TS3 for In–Sb cleavage by HCl in the InSb cluster model In(OH)₂(H₂O)-SbH₂ in aqueous solution, 3 further explicit waters, etchant at 1 mol/L, its parts already together, a path on which the metal first binds the new group; at this point: In-Sb breaks | ωB97M-V/SMD//B3LYP-D4 (remark: the vibrations don't confirm a saddle) | In-Sb Wiberg bond order (bond to the leaving group) 0.26 | IAO atomic charge at the In centre 1.41 e | IAO charge on the leaving Sb 0.43 e
second reaction intermediate (IM2) in the aqueous-phase In–Sb scission of the InSb model cluster InCl₂(H₂O)-SbH₂ by HCl, 3 further explicit waters, etchant at 1 mol/L, its parts already together, a path on which the metal first binds the new group; at this point: with the bond whole and a new group other than water on the metal | ωB97M-V/SMD//B3LYP-D4 | In-Sb Wiberg bond order (bond to the leaving group) 0.47 | IAO atomic charge at the In centre 1.07 e | IAO charge on the leaving Sb 0.52 e
first transition state of In-Sb bond breaking in the aqueous etching of InSb by HCl (modeled with the In(OH)₂(H₂O)-SbH₂ cluster), 3 further explicit waters, etchant at 1 mol/L, its parts already together, a path on which the metal first binds the new group; at this point: In-Cl forms | ωB97M-V/SMD//B3LYP-D4 | In-Sb Wiberg bond order (bond to the leaving group) 1.02 | IAO atomic charge at the In centre 1.14 e | IAO charge on the leaving Sb 0.17 e | Wiberg bond order of the In–Cl bond being formed 0.27
transition state in the aqueous oxidation of the In-Sb bond of InCl2(H2O)-SbH2 (a cluster model of InSb) by Br2, 3 further explicit waters, etchant at 1 mol/L, one-step oxidation; at this point: In-Br forms, Sb-Br forms, In-Sb breaks and Br-Br breaks | ωB97M-V/SMD//B3LYP-D4 | In-Sb Wiberg bond order (bond to the leaving group) 0.89 | IAO atomic charge at the In centre 0.91 e | IAO charge on the leaving Sb 0.26 e | Wiberg bond order of the In–Br bond being formed 0.03
In(OH)₂(H₂O)–SbH₂ in an aqueous environment, bond at the dash intact, prior to any attack | ωB97M-V/SMD//B3LYP-D4 | In-Sb Wiberg bond order (bond to the leaving group) 0.98 | IAO atomic charge at the In centre 1.25 e | IAO charge on the leaving Sb 0.10 e | HOMO energy level (E_HOMO) -8.595 eV | LUMO level (possibly a diffuse orbital) 0.283 eV
first transition state of In-Sb bond breaking in the aqueous etching of InSb by HF (modeled with the InCl₂(H₂O)-SbH₂ cluster), 3 further explicit waters, etchant at 1 mol/L, a path on which the metal first binds the new group; at this point: In-F forms | ωB97M-V/SMD//B3LYP-D4 | In-Sb Wiberg bond order (bond to the leaving group) 0.98 | IAO atomic charge at the In centre 0.96 e | IAO charge on the leaving Sb 0.15 e | Wiberg bond order of the In–F bond being formed 0.14
first transition state of In-Sb bond breaking in the aqueous etching of InSb by HBr (modeled with the InCl₂(H₂O)-SbH₂ cluster), 3 further explicit waters, etchant at 1 mol/L, its parts already together, a path on which the metal first binds the new group; at this point: In-Br forms | ωB97M-V/SMD//B3LYP-D4 | In-Sb Wiberg bond order (bond to the leaving group) 1 | IAO atomic charge at the In centre 0.84 e | IAO charge on the leaving Sb 0.18 e | Wiberg bond order of the In–Br bond being formed 0.25
first transition state of In-Sb bond breaking in the aqueous etching of InSb by HCl (modeled with the InCl₂(H₂O)-SbH₂ cluster), 3 further explicit waters, etchant at 1 mol/L, its parts already together, a path on which the metal first binds the new group; at this point: In-Cl forms | ωB97M-V/SMD//B3LYP-D4 | In-Sb Wiberg bond order (bond to the leaving group) 1 | IAO atomic charge at the In centre 0.86 e | IAO charge on the leaving Sb 0.18 e | Wiberg bond order of the In–Cl bond being formed 0.23